First-principles data

Compound & Symmetry & System & Theory & Result & experiment \\
\hline
ZnTe & R3m & - & hybrid DFT (HSE06) & a-axis length 4.339 Å; lattice parameter c 32.04 Å; volumetric mass density 5.521 g/cm3; avg. NN distance r$_{NN}$ 2.660 Å & ZnTe (sphalerite type, F-43m): density 5.641 g/cm³ (298 K, X-ray diffraction) \\
M-type LuTaO4 & C2/c & +2% biaxial strain in the (100) plane & hybrid DFT (HSE06) & a-axis length 6.949 Å; unit-cell parameter b 11.09 Å; lattice parameter c 5.130 Å; volumetric mass density 9.466 g/cm3; avg. NN distance r$_{NN}$ 1.955 Å; minimum distance from Ta to its nearest neighbors 1.863 Å & unstrained LuTaO4 (phase not stated): density 9.75 g/cm³ \\
ScCr$_2$Ge$_2$ & I4/mmm, tetragonal & -0.5% isotropic strain within the (001) plane & DFT (r2SCAN) & a-axis length 3.889 Å; lattice parameter c 11.05 Å; volumetric mass density 5.846 g/cm3; avg. NN distance r$_{NN}$ 2.554 Å; minimum distance from Sc to its nearest neighbors 2.998 Å; maximum first-shell bond length around scandium 3.379 Å & - \\
NpFe$_2$Si$_2$ & I4/mmm, tetragonal & +1.5% isotropic strain within the (001) plane & DFT-PBEsol & a-axis length 3.965 Å; lattice parameter c 9.167 Å; volumetric mass density 9.330 g/cm3; avg. NN distance r$_{NN}$ 2.415 Å; minimum distance from Si to its nearest neighbors 2.261 Å; maximum first-shell bond length around silicon 2.411 Å & unstrained NpFe2Si2 (ThCr2Si2 type, I4/mmm): a = 3.87 Å \\
CaAgAsS$_4$ & I$\bar{4}$, tetragonal & ordered I$\bar{4}$ structure with 100% unlike-atom pairs & hybrid DFT (HSE06) & a-axis length 6.554 Å; lattice parameter c 9.257 Å; volumetric mass density 2.933 g/cm3; avg. NN distance r$_{NN}$ 2.307 Å & - \\
KTlAu2I4 & I222 & -2.4% biaxial strain in the (010) plane & hybrid DFT (HSE06) & a-axis length 8.352 Å; unit-cell parameter b 8.830 Å; lattice parameter c 8.842 Å; volumetric mass density 5.832 g/cm3; avg. NN distance r$_{NN}$ 2.828 Å; minimum distance from Tl to its nearest neighbors 3.523 Å & - \\
MgPtAu$_6$ & I4/mmm, tetragonal & - & DFT (r2SCAN) & a-axis length 4.058 Å; lattice parameter c 16.60 Å; volumetric mass density 17.02 g/cm3; avg. NN distance r$_{NN}$ 2.853 Å & - \\
ordered Hg$_{0.5}$Zn$_{0.5}$Se & P6$_3$mc, hexagonal & - & DFT-PBEsol & a-axis length 4.152 Å; lattice parameter c 13.70 Å; volumetric mass density 6.883 g/cm3; avg. NN distance r$_{NN}$ 2.499 Å & - \\